formula & case & functional & remark & C_Q (e²qQ/h) of ¹⁷O [MHz] \\
\hline
a-InGaZnO4 model prepared by cooling at 270 K/ps & O atom (bonded to 1 Ga and 3 Zn; 1.71 Å from the defect) at interstitial H (charge +1; as a hydroxyl; nearest metals Ga at 2.3 Å, Zn at 2.5 Å, Zn at 2.6 Å, Ga at 2.6 Å and Zn at 2.8 Å) & LAK on r2SCAN geometries & such values missed their lab check; a learned potential made the glass; includes a lasting rearrangement of the glass & -1.49 \\